[r2SCAN] Ge DB (O_3 back-bonds) with added F near the GeO2/Ge(111) interface, distance from interface 2 into the amorphous GeO2: 5.9 Å (remark: one site in one model; the site was built around H, so may be tight; a lower structure may be missing; not checked against measurements): binding energy (positive if bound) relative to interstitial F 5.9 Å into the amorphous GeO2 (Fermi level at the CBM of Ge) = 1.96 eV
[r2SCAN+rVV10] silicon-rich hydrogenated amorphous silicon nitride (SiN:H) with 13% H (modelled as Si52N56H16), reaction Si-H + HCl → Si-Cl + H2 of one molecule with one Si-H bond, at one 1.49 Å bond picked as typical, with the attacked Si bonded to 1 H, 1 N and 2 Si, and the leaving H to 1 Si, with the molecule beside it, before it reacts (remark: the glass is a bond-switching model): distance from the attacked Si to the leaving H = 1.48 Å, distance from the attacked Si to the molecule's Cl = 3.90 Å, distance from the molecule's Cl to the transferred H = 1.31 Å, distance from the leaving H to the transferred H = 2.97 Å